DFT results

Σ55 (756)[11-2] symmetric tilt grain boundary in bcc W by PBEsol+SOC + Landauer transport (remark: the same calculation in r2SCAN missed its lab check) → area-specific resistance 1.40 fΩ m², R̄ 52.5 %, Landauer G/A 0.3756 ×10¹⁵ S/m²
asymmetric Σ3 (44-5)/(-2-27) grain boundary with a [1-10] tilt axis in bcc Mo by PBEsol + Landauer transport (remark: the same calculation in r2SCAN missed its lab check) → area-specific resistance 0.682 fΩ m², mean electron reflectivity seen from the (44-5) grain 45.9 %, mean electron reflectivity seen from the (-2-27) grain 46.4 %, Landauer G/A 0.6769 ×10¹⁵ S/m²
metal-to-metal interface of fcc Ir(111) with an interfacial H dose of 12.1 × 10¹⁴ at/cm², written bottom/top, close-packed rows ∥, the two leads aligned with each other by PBEsol + Landauer transport (remark: the same calculation in r2SCAN missed its lab check on sharp joins of pure metals; an idealized interface) → area-specific resistance 0.279 fΩ m², R̄ 34.6 %, Landauer G/A 1.239 ×10¹⁵ S/m²
Σ3 (110) twist grain boundary in fcc Rh by PBEsol + Landauer transport (remark: the same calculation in r2SCAN missed its lab check) → area-specific resistance 0.453 fΩ m², R̄ 51.1 %, Landauer G/A 1.128 ×10¹⁵ S/m²
symmetric Σ13(510) grain boundary in FCC Cu with tilt axis [001] by LAK + Landauer transport (remark: the same calculation in r2SCAN missed its lab check) → area-specific resistance 0.115 fΩ m², R̄ 11.5 %, Landauer G/A 0.9970 ×10¹⁵ S/m²
the Σ75 (7-51)[11-2] symmetric tilt grain boundary in CsCl-type RuAl by r2SCAN + Landauer transport (remark: this method missed its lab check on pure metals' clean boundaries) → area-specific resistance 1.10 fΩ m², R̄ 59.9 %, Landauer G/A 0.5451 ×10¹⁵ S/m²
hcp Ru(0001)–S–Ru(0001) junction with 7 S atoms per nm², sequence from the lowest layer up, close-packed atomic rows parallel to each other by LAK + Landauer transport (remark: the same calculation in r2SCAN missed its lab check on sharp joins of pure metals; an idealized interface; a lower structure may exist) → area-specific resistance 0.782 fΩ m², R̄ 57.2 %, Landauer G/A 0.7313 ×10¹⁵ S/m²
Sc-rich planar antiphase boundary with habit plane (1 0 0) and shift vector 1/2[1 -1 1] in ScAl with the CsCl structure by LAK + Landauer transport (remark: the same calculation in r2SCAN missed its lab check on pure metals' clean boundaries; without spin, though a magnetic state lies lower) → area-specific resistance 2.83 fΩ m², R̄ 51.3 %, Landauer G/A 0.1808 ×10¹⁵ S/m²